{"compound": "vacancy-compensated Ho-doped Pca2₁ HfO2, Ho on 12.5% of cation sites and vacancies on 3.12% of O sites", "system": "stress-free, one quasi-random Hf28Ho4O62 cell", "method": "LDA", "mean static dielectric constant at fixed strain": 22.6, "ε11^S (static, a = long axis)": 19.7, "static relative permittivity εr along the b axis at constant strain": 23.0, "static dielectric constant parallel to the polarization axis c at constant strain": 25.2}
{"compound": "BaTiO3/CaTiO3 superlattice (perovskite structure, (111) orientation)", "system": "2 and 2 cation planes in turn, stress-free, space group R3, pseudocubic axes a ≤ b ≤ c, single domain at 0 K and fixed strain", "method": "r²SCAN+rVV10 with PBEsol's Born charges and ε∞", "remark": "this method missed its lab check; the cell is polar, so this may be a frozen ferroelectric's response", "directionally averaged static relative permittivity εr": 73.5, "out-of-plane static dielectric constant": 50.5, "εa(0)": 73.5, "static permittivity in the b direction": 73.5, "static dielectric constant along c": 73.5}
{"compound": "HfO2:(Mg,Mo) in the polar Pca2₁ phase, on 6.25% and 6.25% of cation sites respectively", "system": "stress-free, one quasi-random Hf28Mg2Mo2O64 cell", "method": "HSE06", "mean static dielectric constant at fixed strain": 23.4, "ε11^S (static, a = long axis)": 19.2, "static relative permittivity εr along the b axis at constant strain": 25.4, "static dielectric constant parallel to the polarization axis c at constant strain": 25.6}
{"compound": "SrZrO3/BaZrO3 superlattice (perovskite structure, (111) orientation)", "system": "1 and 1 cation planes in turn, stress-free, space group Pmn21, pseudocubic axes a ≤ b ≤ c, single domain at 0 K and fixed strain", "method": "r²SCAN+rVV10 with PBEsol's Born charges and ε∞", "remark": "not checked against measurements; the cell is polar, so this may be a frozen ferroelectric's response", "directionally averaged static relative permittivity εr": 39.6, "out-of-plane static dielectric constant": 43.3, "εa(0)": 39.1, "static permittivity in the b direction": 39.9, "static dielectric constant along c": 39.9}
{"compound": "monoclinic (P21/c) ZrO2 with S on 1.56% of the anion sites", "system": "stress-free, Zr32O63S cell", "method": "r2SCAN", "mean static dielectric constant at fixed strain": 21.1, "minimum principal value of the static relative permittivity tensor at fixed strain": 17.2, "intermediate principal component of the static permittivity tensor (clamped)": 22.0, "maximum principal value of the clamped static dielectric tensor (constant strain)": 24.0}
{"compound": "Hf0.5Zr0.5O2, tetragonal, S.G. P42/nmc, cation sites 6.25% Ga and 6.25% P", "system": "stress-free, one quasi-random Hf14Zr14Ga2P2O64 cell", "method": "r2SCAN", "remark": "the same calculation in r2SCAN+rVV10 missed its lab check; the tetragonal cell is distorted, and is tetragonal only on average", "mean static dielectric constant at fixed strain": 29.0, "minimum principal value of the static relative permittivity tensor at fixed strain": 20.2, "intermediate principal component of the static permittivity tensor (clamped)": 31.2, "maximum principal value of the clamped static dielectric tensor (constant strain)": 35.7}
{"compound": "anatase TiO2 with 1 In for Ti and 1 V for Ti in 16 formula units", "system": "lowest arrangement found, stress-free, space group P1, the ideal anatase cell's axes a ≤ b, single domain at 0 K and fixed strain", "method": "PBEsol", "remark": "the same calculation in r2SCAN+rVV10 missed its lab check; a very soft mode makes the permittivity uncertain along one axis; the cell is polar, so this may be a frozen ferroelectric's response", "directionally averaged static relative permittivity εr": 83.8, "εa(0)": 170, "static permittivity in the b direction": 51.1, "static dielectric constant along c": 30.5}
{"compound": "Sc-substituted rutile TiO2 with interstitial lithium (16-f.u. supercell, 1 Sc_Ti, 1 Li_i)", "system": "lowest arrangement found, stress-free, space group P1, the ideal rutile cell's axes a ≤ b, single domain at 0 K and fixed strain", "method": "r²SCAN+rVV10 with PBEsol's Born charges and ε∞", "remark": "this method missed its lab check; the rutile cell can't hold a distortion that may lower it; undoped rutile TiO2 comes out much too soft", "directionally averaged static relative permittivity εr": 162, "εa(0)": 138, "static permittivity in the b direction": 145, "static dielectric constant along c": 204}
{"compound": "Pca2₁ ZrO2 with 6.25% V on cation sites and 3.12% N on anion sites", "system": "stress-free, one quasi-random Zr30V2O62N2 cell", "method": "HSE06", "mean static dielectric constant at fixed strain": 26.4, "ε11^S (static, a = long axis)": 21.5, "static relative permittivity εr along the b axis at constant strain": 28.2, "static dielectric constant parallel to the polarization axis c at constant strain": 29.6}
{"compound": "Zn-Mo co-doped m-ZrO2 (P21/c), 6.25 cat% Zn and 6.25 cat% Mo", "system": "stress-free, one quasi-random Zr28Zn2Mo2O64 cell", "method": "PBEsol", "mean static dielectric constant at fixed strain": 23.0, "minimum principal value of the static relative permittivity tensor at fixed strain": 18.6, "intermediate principal component of the static permittivity tensor (clamped)": 24.4, "maximum principal value of the clamped static dielectric tensor (constant strain)": 26.0}
{"compound": "Mg-W co-doped m-HfO2 (P21/c), 3.12 cat% Mg and 3.12 cat% W", "system": "stress-free, one quasi-random Hf30MgWO64 cell", "method": "r2SCAN", "mean static dielectric constant at fixed strain": 18.2, "minimum principal value of the static relative permittivity tensor at fixed strain": 14.9, "intermediate principal component of the static permittivity tensor (clamped)": 18.9, "maximum principal value of the clamped static dielectric tensor (constant strain)": 20.8}
{"compound": "Hf0.5Zr0.5O2 in the polar orthorhombic Pca2_1 structure with La replacing 12.5% and Ti replacing 6.25% of the cations, charge-balanced by vacancies on 3.12% of the O sites", "system": "stress-free, one quasi-random Hf13Zr13La4Ti2O62 cell", "method": "r2SCAN", "mean static dielectric constant at fixed strain": 26.1, "ε11^S (static, a = long axis)": 22.7, "static relative permittivity εr along the b axis at constant strain": 26.1, "static dielectric constant parallel to the polarization axis c at constant strain": 29.7}
{"compound": "ZrO2:(Ge,Ce) in the polar Pca2₁ phase, on 6.25% and 6.25% of cation sites respectively", "system": "stress-free, one quasi-random Zr28Ge2Ce2O64 cell", "method": "HSE06", "remark": "the polar phase is strongly distorted; linear only in small fields", "mean static dielectric constant at fixed strain": 34.2, "ε11^S (static, a = long axis)": 22.5, "static relative permittivity εr along the b axis at constant strain": 33.1, "static dielectric constant parallel to the polarization axis c at constant strain": 46.9}
{"compound": "ZrO2:(Ca,Mo) in the polar Pca2₁ phase, on 6.25% and 6.25% of cation sites respectively", "system": "stress-free, one quasi-random Zr28Ca2Mo2O64 cell", "method": "LDA", "mean static dielectric constant at fixed strain": 26.9, "ε11^S (static, a = long axis)": 22.7, "static relative permittivity εr along the b axis at constant strain": 29.0, "static dielectric constant parallel to the polarization axis c at constant strain": 29.0}
{"compound": "ZrO2, tetragonal, S.G. P42/nmc, cation sites 12.5% La and 6.25% Mo", "system": "stress-free, one quasi-random Zr26La4Mo2O64 cell", "method": "PBEsol", "remark": "the same calculation in r2SCAN+rVV10 missed its lab check; the tetragonal cell is distorted, and is tetragonal only on average", "mean static dielectric constant at fixed strain": 50.4, "minimum principal value of the static relative permittivity tensor at fixed strain": 25.0, "intermediate principal component of the static permittivity tensor (clamped)": 48.5, "maximum principal value of the clamped static dielectric tensor (constant strain)": 77.6}
{"compound": "a (110) superlattice of perovskite SrTiO3 and SrZrO3", "system": "3 and 1 cation planes in turn, stress-free, space group P21, pseudocubic axes a ≤ b, single domain at 0 K and fixed strain", "method": "LDA", "remark": "the same calculation in r2SCAN+rVV10 missed its lab check; the cell is polar, so this may be a frozen ferroelectric's response; omits the quantum motion that keeps real SrTiO3 non-polar", "directionally averaged static relative permittivity εr": 83.7, "out-of-plane static dielectric constant": 82.4, "εa(0)": 110, "static permittivity in the b direction": 87.7, "static dielectric constant along c": 53.1}
{"compound": "C-substituted t-phase ZrO2 (space group P42/nmc), 1.56% of anion sites C, 1.56% of O sites vacant for charge compensation", "system": "stress-free, Zr32CO62 cell", "method": "r2SCAN", "remark": "the same calculation in r2SCAN+rVV10 missed its lab check", "mean static dielectric constant at fixed strain": 51.9, "minimum principal value of the static relative permittivity tensor at fixed strain": 19.3, "intermediate principal component of the static permittivity tensor (clamped)": 66.7, "maximum principal value of the clamped static dielectric tensor (constant strain)": 69.7}
{"compound": "monoclinic (P21/c) ZrO2 with Y on 3.12% of the cation sites, Gd on 3.12% of the cation sites and compensating vacancies on 1.56% of the O sites", "system": "stress-free, one quasi-random Zr30YGdO63 cell", "method": "r²SCAN+rVV10", "mean static dielectric constant at fixed strain": 19.4, "minimum principal value of the static relative permittivity tensor at fixed strain": 16.3, "intermediate principal component of the static permittivity tensor (clamped)": 20.1, "maximum principal value of the clamped static dielectric tensor (constant strain)": 21.7}
{"compound": "Hf0.25Zr0.75O2 in the tetragonal P42/nmc structure with Ca replacing 6.25% of the cations, charge-balanced by vacancies on 3.12% of the O sites", "system": "stress-free, one quasi-random Zr23Hf7Ca2O62 cell", "method": "r²SCAN+rVV10", "remark": "this method missed its lab check; the tetragonal cell is distorted, and is tetragonal only on average", "mean static dielectric constant at fixed strain": 34.0, "minimum principal value of the static relative permittivity tensor at fixed strain": 26.4, "intermediate principal component of the static permittivity tensor (clamped)": 30.1, "maximum principal value of the clamped static dielectric tensor (constant strain)": 45.5}
{"compound": "perovskite SrZrO3 with 1 Zr replaced by In and 1 O by F in a supercell of 8 formula units", "system": "lowest arrangement found, stress-free, space group P1, pseudocubic axes a ≤ b ≤ c, single domain at 0 K and fixed strain", "method": "r²SCAN+rVV10 with PBEsol's Born charges and ε∞", "remark": "this method missed its lab check", "directionally averaged static relative permittivity εr": 29.4, "εa(0)": 27.7, "static permittivity in the b direction": 28.0, "static dielectric constant along c": 32.6}
{"compound": "polar o-Hf0.5Zr0.5O2 with 6.25% of the cations replaced by Sn", "system": "(111) film at +2% biaxial strain, one quasi-random Hf15Zr15Sn2O64 cell", "method": "LDA", "remark": "not checked against measurements", "mean static dielectric constant at fixed strain": 24.9, "clamped out-of-plane dielectric constant of the film (static)": 23.1, "ε∞ (mean)": 5.31, "ε11^S (static, a = long axis)": 20.7, "static relative permittivity εr along the b axis at constant strain": 27.1, "static dielectric constant parallel to the polarization axis c at constant strain": 27.0}
{"compound": "t-phase (P42/nmc) Hf0.5Zr0.5O2 with Gd and Ge dopants on 6.25% and 3.12% of the cation sites and compensating vacancies on 1.56% of the O sublattice", "system": "stress-free, one quasi-random Zr15Hf14Gd2GeO63 cell", "method": "LDA", "remark": "the same calculation in r2SCAN+rVV10 missed its lab check", "mean static dielectric constant at fixed strain": 33.5, "minimum principal value of the static relative permittivity tensor at fixed strain": 22.7, "intermediate principal component of the static permittivity tensor (clamped)": 36.4, "maximum principal value of the clamped static dielectric tensor (constant strain)": 41.5}
{"compound": "coherent periodic TiO2/SnO2 multilayer in the anatase structure with (100)-oriented layers", "system": "3 and 1 cation planes in turn, stress-free, space group Pmma, the ideal anatase cell's axes, single domain at 0 K and fixed strain", "method": "LDA", "remark": "the same calculation in r2SCAN+rVV10 missed its lab check", "directionally averaged static relative permittivity εr": 41.0, "out-of-plane static dielectric constant": 48.6, "εa(0)": 48.6, "static permittivity in the b direction": 53.6, "static dielectric constant along c": 20.9}
{"compound": "HfO2:(Y,V) in the polar Pca2₁ phase, on 9.38% and 9.38% of cation sites respectively", "system": "stress-free, one quasi-random Hf26Y3V3O64 cell", "method": "PBEsol", "remark": "the cell is held, and may deform if free; linear only in small fields; functionals disagree widely", "mean static dielectric constant at fixed strain": 116.1, "ε11^S (static, a = long axis)": 98.3, "static relative permittivity εr along the b axis at constant strain": 111.3, "static dielectric constant parallel to the polarization axis c at constant strain": 138.8}
{"compound": "vacancy-compensated Tb-doped Pca2₁ HfO2, Tb on 18.8% of cation sites and vacancies on 4.69% of O sites", "system": "stress-free, one quasi-random Hf26Tb6O61 cell", "method": "r2SCAN", "remark": "the polar phase is strongly distorted", "mean static dielectric constant at fixed strain": 24.6, "ε11^S (static, a = long axis)": 22.0, "static relative permittivity εr along the b axis at constant strain": 24.8, "static dielectric constant parallel to the polarization axis c at constant strain": 26.9}
{"compound": "perovskite CaTiO3 with 1 Zn for Ti and 2 La for Ca in 8 formula units", "system": "lowest arrangement found, stress-free, space group P1, pseudocubic axes a ≤ b ≤ c, single domain at 0 K and fixed strain", "method": "r²SCAN+rVV10 with PBEsol's Born charges and ε∞", "remark": "this method missed its lab check; the perovskite cell's tilts and polarity may come from its cation order; the cell is polar, so this may be a frozen ferroelectric's response; r2SCAN+rVV10 overestimates undoped CaTiO3's permittivity", "directionally averaged static relative permittivity εr": 115, "εa(0)": 178, "static permittivity in the b direction": 84.9, "static dielectric constant along c": 83.0}
{"compound": "tetragonal (P42/nmc) HfO2 with La on 12.5% of the cation sites and compensating vacancies on 3.12% of the O sites, with the dopants filling adjacent cation planes in turn, normal to the polar phase's a axis", "system": "stress-free, Hf28La4O62 cell", "method": "LDA", "remark": "the same calculation in r2SCAN+rVV10 missed its lab check; the tetragonal cell is distorted, and is tetragonal only on average; linear only in small fields", "mean static dielectric constant at fixed strain": 27.6, "minimum principal value of the static relative permittivity tensor at fixed strain": 25.3, "intermediate principal component of the static permittivity tensor (clamped)": 27.1, "maximum principal value of the clamped static dielectric tensor (constant strain)": 30.3}
{"compound": "rutile TiO2 with 1 Sr for Ti and 2 Ta for Ti in 16 formula units", "system": "lowest arrangement found, stress-free, space group P1, the ideal rutile cell's axes a ≤ b, single domain at 0 K and fixed strain", "method": "LDA", "remark": "the same calculation in r2SCAN+rVV10 missed its lab check; the rutile cell can't hold a distortion that may lower it; the cell is polar, so this may be a frozen ferroelectric's response; undoped rutile TiO2 comes out much too soft", "directionally averaged static relative permittivity εr": 195, "εa(0)": 170, "static permittivity in the b direction": 191, "static dielectric constant along c": 225}
{"compound": "Y-P co-doped m-HfO2 (P21/c), 3.12 cat% Y and 3.12 cat% P", "system": "stress-free, one quasi-random Hf30YPO64 cell", "method": "r²SCAN+rVV10", "mean static dielectric constant at fixed strain": 17.0, "minimum principal value of the static relative permittivity tensor at fixed strain": 14.6, "intermediate principal component of the static permittivity tensor (clamped)": 17.4, "maximum principal value of the clamped static dielectric tensor (constant strain)": 19.1}
{"compound": "ZrO2, tetragonal, S.G. P42/nmc, cation sites 3.12% Ga and 3.12% V", "system": "stress-free, one quasi-random Zr30GaVO64 cell", "method": "HSE06", "remark": "the same calculation in r2SCAN+rVV10 missed its lab check", "mean static dielectric constant at fixed strain": 46.2, "minimum principal value of the static relative permittivity tensor at fixed strain": 19.8, "intermediate principal component of the static permittivity tensor (clamped)": 56.9, "maximum principal value of the clamped static dielectric tensor (constant strain)": 61.7}
{"compound": "monoclinic (P21/c) Hf0.5Zr0.5O2 with N on 3.12% of the anion sites and compensating vacancies on 1.56% of the O sites", "system": "clamped to the polar phase's (111) plane at 0% biaxial strain, in its own lowest orientation, one quasi-random Hf16Zr16O61N2 cell", "method": "PBEsol", "remark": "not checked against measurements; the monoclinic phase is strongly distorted", "mean static dielectric constant at fixed strain": 25.3, "static permittivity normal to the film at fixed strain, with its long axis at about 55° to the film's normal, its twofold axis at about 55° to the film's normal and the normal within its acute angle": 21.8, "ε∞ (mean)": 5.21, "minimum principal value of the static relative permittivity tensor at fixed strain": 17.6, "intermediate principal component of the static permittivity tensor (clamped)": 24.3, "maximum principal value of the clamped static dielectric tensor (constant strain)": 34.1}
{"compound": "Pca2₁ Hf0.5Zr0.5O2 with 12.5% Gd on cation sites and 6.25% F on anion sites", "system": "stress-free, one quasi-random Hf14Zr14Gd4O60F4 cell", "method": "r²SCAN+rVV10", "mean static dielectric constant at fixed strain": 22.2, "ε11^S (static, a = long axis)": 19.7, "static relative permittivity εr along the b axis at constant strain": 22.8, "static dielectric constant parallel to the polarization axis c at constant strain": 24.1}